Computed values

- polar orthorhombic (Pca21) HfO2 with Sr on 6.25% of the cation sites and compensating vacancies on 3.12% of the O sites, (111) film at +2% biaxial strain, one quasi-random Hf30Sr2O62 cell, single domain, axis 1 the long one and 3 along the polarization as counted from fluorite: LDA (remark: not checked against measurements; the polar phase is strongly distorted) elastic modulus C11 329 GPa, elastic modulus C22 376 GPa, elastic modulus C33 384 GPa, elastic modulus C23 122 GPa, elastic modulus C13 106 GPa, elastic modulus C12 122 GPa
- wurtzite Al0.75Sc0.25N with La on 8.33% of the cation sites, (0001) film at -2% biaxial strain, one quasi-random Al32Sc12La4N48 cell, single domain: r2SCAN (remark: not checked against measurements) elastic modulus C11 287 GPa, elastic modulus C12 156 GPa, elastic modulus C13 118 GPa, elastic modulus C33 260 GPa, elastic modulus C44 72 GPa
- wurtzite AlN containing 8.33 at.% indium relative to total cations, (0001) monodomain film, in-plane biaxial strain -2%, a single quasi-random Al44In4N48 configuration: r²SCAN+rVV10 (remark: not checked against measurements) elastic modulus C11 422 GPa, elastic modulus C12 167 GPa, elastic modulus C13 111 GPa, elastic modulus C33 427 GPa, elastic modulus C44 105 GPa
- wurtzite AlN containing 41.7 at.% scandium relative to total cations, (0001) monodomain film, in-plane biaxial strain 0%, a single quasi-random Al28Sc20N48 configuration: LDA (remark: not checked against measurements) elastic modulus C11 299 GPa, elastic modulus C12 166 GPa, elastic modulus C13 147 GPa, elastic modulus C33 136 GPa, elastic modulus C44 108 GPa